Calculated properties

1. gaseous SiMeBr2, name: dibromo(methyl)silicon: binary-encounter-Bethe (BEB) theory on G0W0 levels//ωB97X-D3(BJ) (remark: not checked against measurements) k_iz (Maxwellian, T_e = 2 eV) 5.5e-16 m³/s, k_iz (Maxwellian, T_e = 3 eV) 4.2e-15 m³/s, k_iz (Maxwellian, T_e = 5 eV) 2.5e-14 m³/s, k_iz (Maxwellian, T_e = 10 eV) 1.2e-13 m³/s
2. monolayer SnSe in the SnS structure, at +4% strain along the armchair axis with the other axis held, in a form that is relaxed from a start with the two planes slid opposite ways, and the metals close together between the chalcogens, on the polar form's lattice: r2SCAN+rVV10 (remark: not checked against measurements) energy measured from that of the polar phase 150.81 meV per 4-atom cell
3. Si₀.₅Ge₀.₅(100)-p(2×2) buckled dimers + 9.8 Cl/nm² (adsorbed on the bare surface), removal of one surface atom as SiCl3(g), 1.23 nm² cell: RPBE//r2SCAN+rVV10 (remark: not checked against measurements; a rebuilt layer, which a real surface needn't reach; an upper bound; one random arrangement of the alloy) ΔE_removal at the most favorable site found, with any ligands drawn from the surface 0.79 eV
4. wurtzite gallium mononitride, iron-for-gallium substitution complexed with a calcium-for-gallium substitution, charge -1, spin 5/2, about Cs symmetry, nucleus: Fe with 4 N at 1.89 to 2.00 Å, part of the defect and with the most spin: PBEsol on HSE06 geometries spin density integrated over the atom's Voronoi cell 3.775 electrons
5. layered hexagonal (held flat) GaN with Ca on 16.7% of the cation sites and Hf on 16.7% of the cation sites, clamped to the wurtzite phase's (0001) plane at -2% biaxial strain, one quasi-random Ga32Ca8Hf8N48 cell: HSE06 on r2SCAN+rVV10 geometries (remark: not checked against measurements) energy above the wurtzite film 415.4 meV per formula unit
6. indium gallium oxide (amorphous, 1 In per 5 Ga), O atom (bonded to 3 Ga at 1.87 to 1.88 Å), defect-free, quenched sample 3: LAK on r2SCAN geometries (remark: such values missed their lab check; a learned potential made the glass) oxygen-17 quadrupolar coupling C_Q 5.77 MHz
7. wurtzite zinc monoxide, zinc self-interstitial complexed with a nitrogen-for-oxygen substitution, in its lowest form at each charge: r²SCAN (remark: not checked against measurements) relaxation volume for q = +1, E_F at the VBM 13.7 Å^3, Ω_rel for q = +1 with E_F at the conduction-band minimum 15.3 Å^3, strain derivative of the defect formation energy, dE_f/dε, for biaxial tension in the (001) plane, q = +1, E_F at the VBM -122 meV/%, strain derivative of the defect formation energy for uniaxial stress along [100] (tensile strain positive), charge state +1, E_F at the VBM, minimum over defect orientations -55 meV/%, max. dE_f/dε over orientations (uniaxial stress ∥ [100], tensile ε > 0, q = +1, E_F = E_VBM) -14 meV/%
8. amorphous Si₃N₄ (NH₂: 4.3 nm⁻², NH: 4.3 nm⁻²), C atom (in a molecule with no bond to the surface; bonded to 3 H and O) of intact adsorbed MeOH, coverage 0.86 per nm²: HSE06 ΔSCF on r2SCAN+rVV10 geometries (remark: not checked against measurements; one small patch, and a learned potential made the glass; the surface is metastable, as it has a lower form) C 1s CLS (reference: C bonded to 3 H and O in gas-phase MeOH) -1.88 eV
9. amorphous In-Ga-Zn oxide (In:Ga:Zn = 2:1:3), Zn atom (bonded to 4 O at 1.90 to 2.05 Å), defect-free, quenched sample 6: r2SCAN with semicore states (remark: such values missed their lab check; a learned potential made the glass) nuclear quadrupole coupling constant C_Q of ⁶⁷Zn -22.0 MHz
10. amorphous InGaZnO₄ capped with amorphous SiO₂, Ga atom (bonded to 4 O at 1.80 to 1.88 Å; bonded to the added O; 2.9 Å into the amorphous InGaZnO4 from the interface) at interstitial O (charge 0; 1.7 Å into the amorphous InGaZnO4 from the interface) in a stack: HSE06 ΔSCF (remark: atoms' shifts narrowly missed their lab check; one small model of the interface) defect-induced shift in the Ga 2p binding energy of the same atom -0.04 eV
11. pentatitanium trisilicide (P6₃/mcm, #193), osmium-for-titanium substitution, the lowest of the inequivalent sites: optB86b-vdW on r2SCAN geometries (remark: not checked against measurements) dissolution energy of Os with elemental bulk Os and Ti as reference states 0.27 eV
12. amorphous SiO₂ surface model (OH coverage = 4.1 nm⁻²), band of the antisymmetric N-C stretch of CH3 bonded to N (mixed with the antisymmetric Si-O stretch of O bonded to two Si; the lower in wavenumber of 2 such; one mode per cell) at the reacting site after the step O-H* + SiMe2(NMe2)2 → O-SiMe(NMe2)2* + CH4, 1.5 nm² cell: r2SCAN+rVV10 (remark: not checked against measurements; one small patch, and a learned potential made the glass; the product may have lower forms) per-cell infrared absorption intensity for light polarized normal to the surface 110 km/mol